Calculations on tetragonal dimolybdenum boride [I4/mcm] (+3% (100) biaxial strain, out-of-plane dimension fixed) with mBEEF yield an electronic DOS in a window of about ±0.2 eV centered on the Fermi energy of 0.657 states/eV per atom.
With SOGGA, we obtain for Fe5Co2Ni [Cmm2] (+1% strain applied along the [100] axis) an electronic DOS in a window of about ±0.2 eV centered on the Fermi energy of 1.140 states/eV per atom, a spin polarization ratio near the Fermi energy of -34.93 % and a maximum atom-resolved spin moment of 2.410 μ_B.
Calculations on Ti8Ir [I4/mmm] (at a pressure of 4 GPa) with MS0 yield an electronic DOS in a window of about ±0.2 eV centered on the Fermi energy of 1.630 states/eV per atom.
Calculations on WNi4Ag3 [I4/mmm] with optB88-vdW yield an electronic DOS in a window of about ±0.2 eV centered on the Fermi energy of 0.692 states/eV per atom.
Calculations on Pd5Cu4 [I4/mmm] ((100) in-plane biaxial strain of +2%) with LDA yield an electronic DOS in a window of about ±0.2 eV centered on the Fermi energy of 0.784 states/eV per atom.
Calculations on Y4As3 [R-3m] (at 4 GPa) with r²SCAN yield an electronic DOS in a window of about ±0.2 eV centered on the Fermi energy of 0.395 states/eV per atom.
With SOGGA, we obtain for Hf2MoSe6 [C2/m] an electronic DOS in a window of about ±0.2 eV centered on the Fermi energy of 0.495 states/eV per atom, a spin polarization ratio near the Fermi energy of 33.35 % and a maximum atom-resolved spin moment of 1.060 μ_B.
With LDA, we obtain for BiVSe4 [C2/m] an electronic DOS in a window of about ±0.2 eV centered on the Fermi energy of 0.624 states/eV per atom, a spin polarization ratio near the Fermi energy of 45.20 % and a maximum atom-resolved spin moment of 0.643 μ_B.